Simulation summary

CGeTi3 (Pnma, no. 62) was studied in r2SCAN, where its optical absorption per unit volume of a small spherical particle in water between 400 and 700 nm equals 13 μm²/μm³ and its optical absorption per unit volume of a small spherical particle in water between 700 and 1350 nm equals 6.5 μm²/μm³.
Within r2SCAN, AlLa3Ru (P-1, no. 2) is found to have an optical absorption per unit volume of a small spherical particle in water between 400 and 700 nm of 15 μm²/μm³ and an optical absorption per unit volume of a small spherical particle in water between 700 and 1350 nm of 4.7 μm²/μm³.
HfN2Sc (P63/mmc, no. 194) was studied in r2SCAN, where its optical absorption per unit volume of a small spherical particle in water between 400 and 700 nm equals 26 μm²/μm³ and its optical absorption per unit volume of a small spherical particle in water between 700 and 1350 nm equals 12 μm²/μm³.
Within r2SCAN, Ge3Rh2RuSc3 (Amm2, no. 38) is found to have an optical absorption per unit volume of a small spherical particle in water between 400 and 700 nm of 14 μm²/μm³ and an optical absorption per unit volume of a small spherical particle in water between 700 and 1350 nm of 4.8 μm²/μm³.
Within r2SCAN, Y2GaSn (P21/m) is found to have an optical absorption per unit volume of a small spherical particle in water between 400 and 700 nm of 15 μm²/μm³ and an optical absorption per unit volume of a small spherical particle in water between 700 and 1350 nm of 7.8 μm²/μm³.
tantalum diarsenide (C2/m, no. 12) was studied in r2SCAN, where its optical absorption per unit volume of a small spherical particle in water between 400 and 700 nm equals 6.9 μm²/μm³ and its optical absorption per unit volume of a small spherical particle in water between 700 and 1350 nm equals 2.8 μm²/μm³.
Within r²SCAN+rVV10, SbSe3Sn4 (I4/mmm, no. 139) is found to have an optical absorption per unit volume of a small spherical particle in water between 400 and 700 nm of 9.7 μm²/μm³ and an optical absorption per unit volume of a small spherical particle in water between 700 and 1350 nm of 3.1 μm²/μm³.
Within r2SCAN, FeMo2Ni (P4/mmm, no. 123) is found to have an optical absorption per unit volume of a small spherical particle in water between 400 and 700 nm of 9.5 μm²/μm³ and an optical absorption per unit volume of a small spherical particle in water between 700 and 1350 nm of 3.4 μm²/μm³.
Al2Cu3Mg2 (R-3m, no. 166) was studied in r2SCAN, where its optical absorption per unit volume of a small spherical particle in water between 400 and 700 nm equals 13 μm²/μm³ and its optical absorption per unit volume of a small spherical particle in water between 700 and 1350 nm equals 5.4 μm²/μm³.
CoRuSi2Zr (I-4m2, no. 119) was studied in r2SCAN, where its optical absorption per unit volume of a small spherical particle in water between 400 and 700 nm equals 16 μm²/μm³ and its optical absorption per unit volume of a small spherical particle in water between 700 and 1350 nm equals 5.7 μm²/μm³.
CaCuSn2Zn (I-4m2, no. 119) was studied in r2SCAN, where its optical absorption per unit volume of a small spherical particle in water between 400 and 700 nm equals 11 μm²/μm³ and its optical absorption per unit volume of a small spherical particle in water between 700 and 1350 nm equals 7.7 μm²/μm³.
MnRuSi2 (Pmma) was studied in r2SCAN, where its optical absorption per unit volume of a small spherical particle in water between 400 and 700 nm equals 12 μm²/μm³ and its optical absorption per unit volume of a small spherical particle in water between 700 and 1350 nm equals 8.7 μm²/μm³.
Within r2SCAN, ordered Li2BaGe0.5Si0.5 (Pmm2, no. 25) is found to have an optical absorption per unit volume of a small spherical particle in water between 400 and 700 nm of 14 μm²/μm³ and an optical absorption per unit volume of a small spherical particle in water between 700 and 1350 nm of 2.7 μm²/μm³.
Within r2SCAN, Fe3Ni (I4/mmm, no. 139) is found to have an optical absorption per unit volume of a small spherical particle in water between 400 and 700 nm of 15 μm²/μm³ and an optical absorption per unit volume of a small spherical particle in water between 700 and 1350 nm of 5.3 μm²/μm³.
Within r2SCAN, Ba3Ge4Pt4 (Immm, no. 71) is found to have an optical absorption per unit volume of a small spherical particle in water between 400 and 700 nm of 25 μm²/μm³ and an optical absorption per unit volume of a small spherical particle in water between 700 and 1350 nm of 7.2 μm²/μm³.
CCoRh2Y (P4/mmm, no. 123) was studied in r2SCAN, where its optical absorption per unit volume of a small spherical particle in water between 400 and 700 nm equals 13 μm²/μm³ and its optical absorption per unit volume of a small spherical particle in water between 700 and 1350 nm equals 4.6 μm²/μm³.
Sr2Eu(AsO4)2 (R-3m) was studied in r2SCAN, where its optical absorption per unit volume of a small spherical particle in water between 400 and 700 nm equals 2.0 μm²/μm³ and its optical absorption per unit volume of a small spherical particle in water between 700 and 1350 nm equals 0.45 μm²/μm³.
ordered YPt2Ge0.5Si1.5 (P-4m2, no. 115) was studied in r2SCAN, where its optical absorption per unit volume of a small spherical particle in water between 400 and 700 nm equals 20 μm²/μm³ and its optical absorption per unit volume of a small spherical particle in water between 700 and 1350 nm equals 7.3 μm²/μm³.
Mo3V4W4 (C2/m, no. 12) was studied in r2SCAN, where its optical absorption per unit volume of a small spherical particle in water between 400 and 700 nm equals 11 μm²/μm³ and its optical absorption per unit volume of a small spherical particle in water between 700 and 1350 nm equals 3.9 μm²/μm³.
Within r2SCAN, Zr4IrAu (P4/mmm) is found to have an optical absorption per unit volume of a small spherical particle in water between 400 and 700 nm of 14 μm²/μm³ and an optical absorption per unit volume of a small spherical particle in water between 700 and 1350 nm of 4.4 μm²/μm³.
Within r2SCAN, ScZrN (P3m1) is found to have an optical absorption per unit volume of a small spherical particle in water between 400 and 700 nm of 20 μm²/μm³ and an optical absorption per unit volume of a small spherical particle in water between 700 and 1350 nm of 6.5 μm²/μm³.
Within r2SCAN, Ag3S3Sr (R-3, no. 148) is found to have an optical absorption per unit volume of a small spherical particle in water between 400 and 700 nm of 1.6 μm²/μm³ and an optical absorption per unit volume of a small spherical particle in water between 700 and 1350 nm of 18 μm²/μm³.
Cu8LaZn4 (I4/mmm, no. 139) was studied in r2SCAN, where its optical absorption per unit volume of a small spherical particle in water between 400 and 700 nm equals 21 μm²/μm³ and its optical absorption per unit volume of a small spherical particle in water between 700 and 1350 nm equals 2.8 μm²/μm³.
Within r2SCAN, Al7LaZn5 (Imm2, no. 44) is found to have an optical absorption per unit volume of a small spherical particle in water between 400 and 700 nm of 7.6 μm²/μm³ and an optical absorption per unit volume of a small spherical particle in water between 700 and 1350 nm of 1.6 μm²/μm³.
Within r2SCAN, Mo2RhV3 (P4/mmm, no. 123) is found to have an optical absorption per unit volume of a small spherical particle in water between 400 and 700 nm of 10 μm²/μm³ and an optical absorption per unit volume of a small spherical particle in water between 700 and 1350 nm of 2.5 μm²/μm³.
La4Ni3Cu (Pmm2) was studied in r2SCAN, where its optical absorption per unit volume of a small spherical particle in water between 400 and 700 nm equals 17 μm²/μm³ and its optical absorption per unit volume of a small spherical particle in water between 700 and 1350 nm equals 5.4 μm²/μm³.
Within r2SCAN, As4Cu3La2Ni (P-4m2, no. 115) is found to have an optical absorption per unit volume of a small spherical particle in water between 400 and 700 nm of 16 μm²/μm³ and an optical absorption per unit volume of a small spherical particle in water between 700 and 1350 nm of 5.8 μm²/μm³.
Within r2SCAN, InRh3Sc2 (P-3m1, no. 164) is found to have an optical absorption per unit volume of a small spherical particle in water between 400 and 700 nm of 18 μm²/μm³ and an optical absorption per unit volume of a small spherical particle in water between 700 and 1350 nm of 5.4 μm²/μm³.
Within r²SCAN+rVV10, Sb2SnSr2 (P4/mbm, no. 127) is found to have an optical absorption per unit volume of a small spherical particle in water between 400 and 700 nm of 14 μm²/μm³ and an optical absorption per unit volume of a small spherical particle in water between 700 and 1350 nm of 12 μm²/μm³.
Within r2SCAN, Rh5Sc2Si2Ti (P4/mbm, no. 127) is found to have an optical absorption per unit volume of a small spherical particle in water between 400 and 700 nm of 12 μm²/μm³ and an optical absorption per unit volume of a small spherical particle in water between 700 and 1350 nm of 4.9 μm²/μm³.
DyZn5 (P6/mmm, no. 191) was studied in r2SCAN, where its optical absorption per unit volume of a small spherical particle in water between 400 and 700 nm equals 11 μm²/μm³ and its optical absorption per unit volume of a small spherical particle in water between 700 and 1350 nm equals 5.8 μm²/μm³.
Within r2SCAN, Hf2CoIr (Fm-3m) is found to have an optical absorption per unit volume of a small spherical particle in water between 400 and 700 nm of 12 μm²/μm³ and an optical absorption per unit volume of a small spherical particle in water between 700 and 1350 nm of 5.4 μm²/μm³.